Calculated properties

compound & case & functional & remark & reaction energy at infinite separation of the adsorbed species [eV] \\
\hline
the reaction HCOOH* → HCO* + OH* on Ru(0001) precovered with 5.9 O per nm² & 1.02 nm² cell & rev-vdW-DF2 & not checked against measurements & 0.06 \\
elementary step CH$_3$CH$_2$I* → CH$_2$CH$_2$I* + H* on Rh(111) precovered with 1.9 cyclopentadienyl groups per nm² & 1.57 nm² cell & optB88-vdW//rev-vdW-DF2 & not checked against measurements; an adsorbed state may be short-lived & 0.16 \\